Crystal; Symmetry; System; Functional; Remark; Result
La3YAl4S12; Pm; -; DFT-PBEsol; -; "direction-averaged hole mass mh (harmonic mean) 0.541 m0; Voigt–Reuss–Hill shear modulus 38.66 GPa; polycrystalline Young's modulus (Hill) 100.8 GPa; Voigt-Reuss-Hill Poisson ratio ν_VRH 0.304; longitudinal sound velocity vl (polycrystalline) 5.718 km/s"
orthorhombic BaSrZr2O6; No. 44; -; LMBJ; doubtful; direction-averaged hole mass mh (harmonic mean) 2.774 m0
tetragonal MgCdZn2O4; No. 121; -; vdW-DF3-opt2; -; direction-averaged hole mass mh (harmonic mean) 0.539 m0
Ca6SnSe2S6; Fm-3m; -; DFT-PBEsol; -; "direction-averaged hole mass mh (harmonic mean) 0.483 m0; Voigt–Reuss–Hill shear modulus 32.44 GPa; polycrystalline Young's modulus (Hill) 80.13 GPa; c11 110.0 GPa; c12 20.59 GPa"
monoclinic AuZrPO5; No. 15; -; HLE16; doubtful; direction-averaged hole mass mh (harmonic mean) 3.651 m0
monoclinic SnHf2SiO8; No. 12; -; DFT-PBEsol; -; "direction-averaged hole mass mh (harmonic mean) 1.869 m0; Voigt–Reuss–Hill shear modulus 114.4 GPa; polycrystalline Young's modulus (Hill) 292.9 GPa; aggregate shear-wave velocity VS 3.814 km/s; Debye temperature ΘD from the average sound velocity 566.9 K"
monoclinic Al3Ga5P3As4Sb; No. 6; -; DFT-PBEsol; -; "direction-averaged hole mass mh (harmonic mean) 0.200 m0; Voigt–Reuss–Hill shear modulus 42.22 GPa; polycrystalline Young's modulus (Hill) 106.0 GPa; highest phonon frequency at q = 0 for the cell used in the calculation 437.9 cm⁻¹; energy relative to the composition-weighted average of Ga8P3As4Sb and Al8P3As4Sb in their Pm forms 8.487 meV per atom; Voigt-Reuss-Hill Poisson ratio ν_VRH 0.255"
orthorhombic MgSnAs2; No. 33; -; DFT-r2SCAN; -; direction-averaged hole mass mh (harmonic mean) 0.253 m0
Na2HgSnSe3S; P1; -; DFT-r2SCAN; -; "direction-averaged hole mass mh (harmonic mean) 0.592 m0; Voigt–Reuss–Hill shear modulus 7.03 GPa; polycrystalline Young's modulus (Hill) 19.38 GPa; highest phonon frequency at q = 0 for the cell used in the calculation 330.4 cm⁻¹; energy relative to the composition-weighted average of Na2HgSnSe4 and Na2HgSnS4 in their I-4 forms 0.733 meV per atom; Voigt-Reuss-Hill Poisson ratio ν_VRH 0.379"
tetragonal MgIn2Te4; No. 111; -; DFT-r2SCAN; -; direction-averaged hole mass mh (harmonic mean) 0.357 m0
rhombohedral AgIrS2; No. 160; -; r2SCAN+D3(BJ)-ATM; -; direction-averaged hole mass mh (harmonic mean) 0.942 m0
triclinic AuInTe2; No. 1; -; DFT-r2SCAN; doubtful; direction-averaged hole mass mh (harmonic mean) 0.516 m0
cubic RbCs2As; No. 225; -; AM05; doubtful: the gap is so narrow that the bands may be inverted; direction-averaged hole mass mh (harmonic mean) 0.868 m0
tetragonal K2CaCdSb2; No. 115; -; SCAN+rVV10; doubtful; direction-averaged hole mass mh (harmonic mean) 0.321 m0
trigonal Cs2RbBr3; No. 164; -; DFT-PBEsol; doubtful; direction-averaged hole mass mh (harmonic mean) 1.377 m0
trigonal GdSc3In2N6; No. 156; -; DFT-HSE06; -; "direction-averaged hole mass mh (harmonic mean) 0.409 m0; largest single-site spin moment (m_max) 6.896 μ_B"
InGa2BAs4; Cm; -; DFT-HSE06; -; direction-averaged hole mass mh (harmonic mean) 0.121 m0
monoclinic Ge4I3Br5; No. 8; -; DFT (LDA); doubtful; direction-averaged hole mass mh (harmonic mean) 1.000 m0
triclinic CrBr2Cl; No. 1; -; r2SCAN+rVV10; doubtful; direction-averaged hole mass mh (harmonic mean) 2.742 m0
monoclinic MgAg2SiSe2S2; No. 7; -; AM05; doubtful; direction-averaged hole mass mh (harmonic mean) 0.980 m0
monoclinic AlScGe2O7; No. 5; -; DFT (LDA); -; direction-averaged hole mass mh (harmonic mean) 3.244 m0
CuAlSnS4; I-4; -; TASK; -; direction-averaged hole mass mh (harmonic mean) 1.301 m0
NaLuPoTe; R-3m; 2 + 2 superlattice; DFT-r2SCAN; -; direction-averaged hole mass mh (harmonic mean) 0.280 m0
AgAlSiS4; I-4; -; DFT-PBEsol; -; "direction-averaged hole mass mh (harmonic mean) 1.015 m0; Voigt–Reuss–Hill shear modulus 23.64 GPa; polycrystalline Young's modulus (Hill) 59.89 GPa; c11 63.53 GPa; c12 26.02 GPa"
rhombohedral K2H6SiO6; No. 148; -; DFT-PBEsol; doubtful; direction-averaged hole mass mh (harmonic mean) 4.595 m0
Cd4STe3; I-42m; -; DFT-HSE06; -; "direction-averaged hole mass mh (harmonic mean) 0.254 m0; Voigt–Reuss–Hill shear modulus 15.61 GPa; polycrystalline Young's modulus (Hill) 41.84 GPa; c11 56.50 GPa; c12 37.31 GPa; c13 37.33 GPa"
monoclinic GaIBr; No. 12; -; r2SCAN+D3(BJ); -; "direction-averaged hole mass mh (harmonic mean) 0.873 m0; Voigt–Reuss–Hill shear modulus 6.04 GPa; polycrystalline Young's modulus (Hill) 15.17 GPa; highest phonon frequency at q = 0 for the cell used in the calculation 306.0 cm⁻¹; Voigt-Reuss-Hill Poisson ratio ν_VRH 0.256"
monoclinic NaLi2Tl2Br5; No. 8; -; DFT-HSE06; -; direction-averaged hole mass mh (harmonic mean) 0.778 m0
triclinic Sr4Zn3HgAs4; No. 1; -; DFT-HSE06; -; direction-averaged hole mass mh (harmonic mean) 0.708 m0
orthorhombic CaAl2Se3S; No. 37; -; DFT-PBEsol; -; "direction-averaged hole mass mh (harmonic mean) 0.621 m0; Voigt–Reuss–Hill shear modulus 20.11 GPa; polycrystalline Young's modulus (Hill) 51.42 GPa; highest phonon frequency at q = 0 for the cell used in the calculation 471.1 cm⁻¹; energy relative to the composition-weighted average of CaAl2Se4 and CaAl2S4 in their Cccm forms 7.878 meV per atom; Voigt-Reuss-Hill Poisson ratio ν_VRH 0.278"
monoclinic Al3Tl2P3S3; No. 6; -; optB88-vdW; -; direction-averaged hole mass mh (harmonic mean) 1.186 m0
triclinic HfSe2Br2; No. 2; -; HLE17; doubtful; direction-averaged hole mass mh (harmonic mean) 2.023 m0